{"compound": "hexagonal CsAu4 intermetallic", "space_group": "P-6m2", "method": "r2SCAN+rVV10", "mass per unit volume [g/cm^3]": 9.25, "E_compound − E_competing phases [meV atom⁻¹]": 98, "cohesive energy of the solid [eV atom⁻¹]": 3.25, "D(E_F) [per eV per atom]": 0.27}
{"compound": "triclinic ordered Cd0.5Zn0.5SiAs0.5P1.5", "space_group": "P1", "method": "r2SCAN", "calculated band gap [eV]": 1.6}